We ran r2SCAN on V_La⁰ in rhombohedral ScLa₃Sr₃Se₈ in #166 (30-atom host supercell) and found that its density of electronic states g(E) within roughly 0.4 eV on either side of the Fermi level is 0.204 states/eV per atom.
When In_Au in tetragonal Cu₄Au₄Ge in #139 (on 1 of 12 sublattice sites) is calculated with TM (remark: doubtful: it includes the strain energy of another functional's geometry), the substitution energy E_sub is -0.10 eV.
When the (100) surface of BaNi3P2 in C2/m (13.2 Å film) is calculated with r2SCAN, the mean NN distance is 2.358 Å, the film thickness (nucleus to nucleus) is 11.38 Å and the shortest interatomic distance is 2.147 Å.
When In_Mg in half-Heusler NiMgSb (on 1 of 8 sublattice sites) is calculated with r2SCAN, the lattice constant a is 6.054 Å, the mean dopant–neighbour distance over the 4 closest atoms is 2.601 Å and the atomic volume change ΔΩ/Ω_0 is 1.056 %.